[r²SCAN] InPd₆Y in #123: spectral reflectance R(λ) at 450 nm = 57 %, spectral reflectance R(λ) at 550 nm = 58 %, spectral reflectance R(λ) at 633 nm = 54 %, spectral reflectance R(λ) at 650 nm = 53 %
[r²SCAN] InAu₈Pd₂ in #12: spectral reflectance R(λ) at 450 nm = 52 %, spectral reflectance R(λ) at 550 nm = 59 %, spectral reflectance R(λ) at 633 nm = 64 %, spectral reflectance R(λ) at 650 nm = 65 %
[r²SCAN] Sn₂In₃Ba in #12: spectral reflectance R(λ) at 450 nm = 62 %, spectral reflectance R(λ) at 550 nm = 63 %, spectral reflectance R(λ) at 633 nm = 63 %, spectral reflectance R(λ) at 650 nm = 63 %
[r²SCAN] ordered Pd₃Ga₀.₇₅Al₀.₂₅ in #123: spectral reflectance R(λ) at 450 nm = 61 %, spectral reflectance R(λ) at 550 nm = 66 %, spectral reflectance R(λ) at 633 nm = 63 %, spectral reflectance R(λ) at 650 nm = 62 %